Simulation summary

The recoil ejection of HfCl from the surface of aminated monoclinic HfO2(001), with 3.8 bridging NH2 and 3.8 bridging OH per nm², then modified (NH2 replaced by Cl: 0.9 per nm²) (kick along the outward normal to the group HfCl as a whole, which has 5 Hf-O bonds to the surface and whose Hf lies 2.54 Å below the highest atom, 1.06 nm² cell at 0 K, one trajectory after a recoil of 17.14 eV, the departing fragment being the kicked atoms with any ligands that hung on them, less any that have broken away) was studied in r²SCAN molecular dynamics (remark: may be off, as the trajectory didn't conserve energy well), where its rise of the departing fragment (at 119.8 fs) equals 3.52 Å, its rise of the departing fragment (at 142.3 fs) equals 4.00 Å, its rise of the departing fragment (at 167.8 fs) equals 4.51 Å, its rise of the departing fragment (at 194.8 fs) equals 5.01 Å, its rise of the departing fragment (at 221.8 fs) equals 5.50 Å and its rise of the departing fragment (at 251.8 fs) equals 6.02 Å.